[r2SCAN+rVV10] Ga2Al3P5 (I-4m2), S substituting for P (site 1 of 3), 1 in 25 (remark: doubtful): substitutional energy = 0.20 eV
[optB88-vdW] rutile germanium dioxide, rhodium substitutional on germanium (Rh_{Ge}), 1 in every 8 substituted (remark: doubtful: it includes the strain energy of another functional's geometry): substitutional energy = 2.70 eV
[PET-OMat-S (machine-learned potential)] MoCo2Ni (I-4m2), Fe substituting for Mo, 1 in 9: substitutional energy = 0.32 eV
[HSE06] orthorhombic Cu2GeS3 (copper germanium sulfide) (Imm2), boron substitutional on germanium (B_{Ge}), 1 in every 5 substituted (remark: doubtful: it includes the strain energy of another functional's geometry): substitutional energy = 0.50 eV
[PBEsol] BeZn3Te4 (P-43m), Ga substituting for Zn, 1 in 12: substitutional energy = 1.26 eV
[r2SCAN+SOC] cubic Pt7Cu (Fm-3m), indium substitutional on copper (In_{Cu}), 1 in every 4 substituted (remark: doubtful: it includes the strain energy of another functional's geometry): substitutional energy = -1.13 eV
[PBEsol] rock-salt indium arsenide (Fm-3m), platinum substitutional on indium (Pt_{In}), 1 in every 16 substituted (remark: doubtful): substitutional energy = -0.76 eV
[HSE06] tetragonal YNbSi (P4/nmm), tantalum substitutional on niobium (Ta_{Nb}), 1 in every 8 substituted: substitutional energy = 0.12 eV
[N12] YPdGe2 (P21/m), Hf substituting for Y, 1 in 8 (remark: doubtful: it includes the strain energy of another functional's geometry): substitutional energy = 1.24 eV
[PET-MAD-S 1.6 (machine-learned potential)] chalcopyrite zinc silicon arsenide (I-42d), lead substitutional on zinc (Pb_{Zn}), 1 in every 10 substituted: substitutional energy = 2.12 eV
[PBEsol] tetragonal AlNbO4 (aluminum niobate) (I4_1md), mercury substitutional on aluminum (Hg_{Al}), 1 in every 6 substituted: substitutional energy = 8.84 eV
[PET-OMat-S (machine-learned potential)] triclinic RhSi3As2 (P1), platinum substitutional on rhodium (Pt_{Rh}) (site 2 of 2), 1 in every 6 substituted: substitutional energy = -0.04 eV
[PBEsol] hexagonal CaPd12 (P6/mmm), cobalt substitutional on palladium (Co_{Pd}) (10-fold site), 1 in every 36 substituted: substitutional energy = 0.12 eV
[PET-MAD-S 1.6 (machine-learned potential)] Pt3CuAl8 (C2/m), Pb substituting for Pt (site 2 of 2), 1 in 9: substitutional energy = 3.42 eV
[r2SCAN+rVV10] orthorhombic Tl2PdCl3Br (Amm2), cadmium substitutional on thallium (Cd_{Tl}), 1 in every 8 substituted: substitutional energy = 0.82 eV
[PET-OMAD-S (machine-learned potential)] rhombohedral Pt2Sn3 (R-3c), bismuth substitutional on tin (Bi_{Sn}), 1 in every 18 substituted: substitutional energy = 0.51 eV
[PBEsol] tetragonal NbIrNiZn (I-4m2), cobalt substitutional on nickel (Co_{Ni}), 1 in every 8 substituted: substitutional energy = 0.04 eV
[rev-vdW-DF2] GeS2 (P42/nmc), Mg substituting for Ge, 1 in 8 (remark: doubtful): substitutional energy = -0.23 eV
[PBEsol] monoclinic Cd2Hg4ZnTe7 (Cm), iodine substitutional on tellurium (I_{Te}) (site 4 of 7), 1 in every 21 substituted (remark: doubtful): substitutional energy = 0.26 eV
[SevenNet-l3i5 (machine-learned potential)] monoclinic Cu2CdGeSe4 (copper cadmium germanium selenide) (Pc), lithium substitutional on cadmium (Li_{Cd}), 1 in every 4 substituted: substitutional energy = -0.85 eV
[optB88-vdW] orthorhombic SrHfO3 (strontium hafnate) (Cmcm), magnesium substitutional on strontium (Mg_{Sr}) (4-fold site), 1 in every 8 substituted (remark: doubtful: it includes the strain energy of another functional's geometry): substitutional energy = 2.40 eV
[PET-OMAD-S (machine-learned potential)] hexagonal FeAl6Si2 (P-62m), germanium substitutional on silicon (Ge_{Si}), 1 in every 6 substituted: substitutional energy = 0.03 eV
[PBEsol] VIr6Rh (P4/mmm), Nb substituting for V, 1 in 4: substitutional energy = -0.16 eV
[HSE06] NiAl3 (Pnma), Hg substituting for Al (3-fold site), 1 in 24: substitutional energy = 1.16 eV